Computed values

an extra B atom in amorphous Ti60Ni40, mean over cells by r2SCAN on a learned potential's geometries (remark: a learned potential made the glass; too high, as those sites weren't relaxed in DFT) -> median energy of metastable sites above the most stable site 1.26 eV